DFT results

When Au at a substitutional site neighboring Sn at a substitutional site in c-Si (charge +1, spin 1, about C3v symmetry, nucleus: Si with 3 Si at 2.34 to 2.37 Å and 1 Sn at 2.54 Å, 4.24 Å from the atom with the most spin, mean of 3 alike) is calculated with PBEsol on HSE06 geometries (remark: the ground state is unsure), the spin-up minus spin-down electron count in the atom's Voronoi cell is 0.024 electrons.
When a Lu atom occupying a Hf lattice site in monoclinic HfO2 (charge 0, spin 1/2, about C1 symmetry, nucleus: Hf with 7 O at 2.04 to 2.22 Å, 2.21 Å from the atom with the most spin) is calculated with PBEsol on HSE06 geometries (remark: a lower, rearranged state exists), the spin-up minus spin-down electron count in the atom's Voronoi cell is -0.008 electrons.